[B2GP-PLYP-D3(BJ)//ωB97X-D3(BJ)] gas-phase dissociative electron attachment e⁻ + AlHPh → AlPh + H⁻ (remark: not checked against measurements): thermodynamic threshold (T = 0 K) = 1.42 eV